[LAK on r2SCAN geometries] silicon (space group Fd-3m) with a substitutional carbon concentration of 1.5×10²¹ atoms/cm³ (3.12 at.%), without spin-orbit coupling, periodic arrangement of neutral dopant atoms, undoped bulk r2SCAN cell dimensions (remark: not checked against measurements): electron–dopant scattering potential (rms matrix element × cell volume) for states 1.15 Å⁻¹ apart and 0.13 eV from the band edge = 21 eV Å³
[DFT-r2SCAN] zinc-blende SiC (3C, F-43m) containing 7.6×10²⁰ Ge atoms/cm³ in place of 1.56% of the C atoms, without spin-orbit coupling, periodic arrangement of neutral dopant atoms, undoped bulk r2SCAN cell dimensions (remark: not checked against measurements): electron–dopant scattering potential (rms matrix element × cell volume) for states 1.44 Å⁻¹ apart and 0.00 eV from the band edge = 60 eV Å³
[TASK on r2SCAN geometries] InAs:Si (F-43m, N_Si = 5.6×10²⁰ cm⁻³, 3.12% of In sites), regular array of uncharged dopant atoms, r2SCAN+rVV10-optimized cell of the undoped host, spin-orbit effects omitted (remark: not checked against measurements): electron–dopant scattering potential (rms matrix element × cell volume) for states 0.90 Å⁻¹ apart and 1.27 eV from the band edge = 210 eV Å³
[HSE06 on r2SCAN+rVV10 geometries] 2H-MoS2:Re (P63/mmc, 12.5% Mo-site substitution, [Re] = 2.3×10²¹ cm⁻³), non-SOC calculation, bulk layered phase, ordered array of charge-neutral dopants, undoped lattice constants from r2SCAN+rVV10 (remark: not checked against measurements): electron–dopant scattering potential (rms matrix element × cell volume) for states 1.14 Å⁻¹ apart and 0.02 eV from the band edge = 24 eV Å³
[HSE06 on r2SCAN geometries] 3C-SiC (F-43m) with Sb on 3.7% of the C sites (1.8×10²¹ cm⁻³), periodic array of neutral dopants, at the undoped r2SCAN lattice, no spin-orbit coupling (remark: not checked against measurements): electron–dopant scattering potential (rms matrix element × cell volume) for states 0.96 Å⁻¹ apart and 0.89 eV from the band edge = 110 eV Å³
[HSE06 on r2SCAN geometries] GaAs:Si (F-43m, N_Si = 6.9×10²⁰ cm⁻³, 3.12% of Ga sites), without spin-orbit coupling, periodic arrangement of neutral dopant atoms, undoped bulk r2SCAN cell dimensions (remark: not checked against measurements): electron–dopant scattering potential (rms matrix element × cell volume) for states 0.96 Å⁻¹ apart and 0.42 eV from the band edge = 82 eV Å³
[DFT-r2SCAN] F-43m GaAs with [Bi_As] = 1.4×10²¹ cm⁻³ (6.25% of As sites), without spin-orbit coupling, periodic arrangement of neutral dopant atoms, undoped bulk r2SCAN cell dimensions (remark: not checked against measurements): electron–dopant scattering potential (rms matrix element × cell volume) for states 1.11 Å⁻¹ apart and 0.41 eV from the band edge = 26 eV Å³
[TASK on r2SCAN geometries] 3C-SiC:Sn (F-43m, [Sn] = 1.8×10²¹ cm⁻³, 3.7% of Si sites), without spin-orbit coupling, periodic arrangement of neutral dopant atoms, undoped bulk r2SCAN cell dimensions (remark: not checked against measurements): electron–dopant scattering potential (rms matrix element × cell volume) for states 0.96 Å⁻¹ apart and 0.89 eV from the band edge = 4 eV Å³
[LAK on r2SCAN geometries] In2O3 (Ia-3) with Ge on 3.12% of the In sites (9.5×10²⁰ cm⁻³), periodic array of neutral dopants, site beside 6 O, at the undoped r2SCAN lattice, site symmetry -3, no spin-orbit coupling (remark: not checked against measurements; another form is close in energy, and other methods may prefer it): electron–dopant scattering potential (rms matrix element × cell volume) for states 0.62 Å⁻¹ apart and 1.21 eV from the band edge = 50 eV Å³
[LAK on r2SCAN geometries] Ge-substituted GaN (P63mc, Ga-site dopant fraction 6.25%, dopant concentration 2.7×10²¹ cm⁻³), without spin-orbit coupling, periodic arrangement of neutral dopant atoms, undoped bulk r2SCAN cell dimensions (remark: not checked against measurements): electron–dopant scattering potential (rms matrix element × cell volume) for states 0.61 Å⁻¹ apart and 1.21 eV from the band edge = 83 eV Å³
[HSE06 on r2SCAN geometries] GaN (P63mc) with O on 2.08% of the N sites (9.2×10²⁰ cm⁻³), periodic array of neutral dopants, at the undoped r2SCAN lattice, no spin-orbit coupling (remark: not checked against measurements): electron–dopant scattering potential (rms matrix element × cell volume) for states 0.61 Å⁻¹ apart and 1.21 eV from the band edge = 140 eV Å³
[TASK on r2SCAN geometries] InGaZnO4 (R3m) with S on 6.25% of the O sites (3.1×10²¹ cm⁻³), crystal with Ga and Zn in separate layers, periodic array of neutral dopants, site beside 1 Ga and 3 Zn, at the undoped r2SCAN lattice, site symmetry 3m, no spin-orbit coupling (remark: not checked against measurements; another form is close in energy, and other methods may prefer it): electron–dopant scattering potential (rms matrix element × cell volume) for states 1.12 Å⁻¹ apart and 2.69 eV from the band edge = 38 eV Å³